We ran rev-vdW-DF2 on RuH2* on Ru(0001) and found that its shortest Ru_ads–Ru_surf distance is 2.33 Å, its minimum adsorbate–surface H–Ru distance is 1.83 Å and its d_max(Ru-H) within the adsorbate is 1.88 Å.